formula & symmetry & method & remark & highest optical phonon frequency at Γ [1/cm] & experiment \\
\hline
rock-salt NbC & Fm$\bar{3}$m, no. 225 & DFT-LDA & without LO-TO splitting & 552 & zone-centre TO phonon 17 THz (zone-centre optical mode, TO and LO not distinguished) \\
La$_2$GaYO$_6$ & R$\bar{3}$, no. 148 & GGA-PBE & without LO-TO splitting & 631 & - \\